Calculated properties

- Er2Co2Al (space group No. 71): DFT (r2SCAN) formation enthalpy -0.34 eV/atom